{"compound": "CrSbF6", "space_group": "R-3, No. 148", "system": "+1.5% shear strain between [1-100] and [0001]", "method": "HSE06", "lowest Γ-point phonon frequency excluding acoustic modes (imaginary reported as negative) [cm^-1]": 53.38}